Simulation summary

alpha-quartz SiO2 in P3221, Al on Si's site next to interstitial F, in its lowest form at each charge
functional: DD-r2SCAN
remark: the supercell may bias an open shell's anisotropy; not checked against measurements
gradient of formation energy against tensile biaxial strain, (001) plane, charge -1, p-type limit (E_F at VBM): -149 meV/%
strain derivative of the defect formation energy for uniaxial stress along [100] (tensile strain positive), charge state -1, E_F at the VBM, minimum over defect orientations: -76 meV/%
upper limit over orientations of the formation energy vs. tensile strain slope, uniaxial stress along [100], charge -1, Fermi energy at the valence band edge: -49 meV/%